formula, case, theory, remark, isotropic ⁶⁹Ga hyperfine coupling a [MHz], axial ⁶⁹Ga hyperfine coupling b (A∥ = a + 2b) [MHz]
hexagonal GaN, "Be_Ga-Fe_Ga, charge 0, spin 3, about C1 symmetry, nucleus: Ga with 4 N at 1.95 Å, 3.17 Å from the atom with the most spin", r2SCAN on HSE06 geometries, a state with opposed spins is lower; not HSE06's ground state; the isotropic part lacks core polarization; in a test radical the isotropic part was over 25% off the all-electron value, 6.19, 0.89